{"compound": "self-trapped-hole peroxide center with net charge +2 in amorphous In-Ga mixed oxide ([In]:[Ga] = 2:1)", "system": "on atoms within a few Å of an O site at the top of the valence band, originally bonded to Ga at 1.86 Å, Ga at 1.87 Å, In at 2.15 Å", "method": "HSE06", "remark": "a learned potential made the glass; not checked against measurements, and a related check on crystals missed; one site in one model", "(0/2+) transition level below the conduction band [eV]": 1.31, "(0/2+) transition level above the valence band [eV]": 1.20}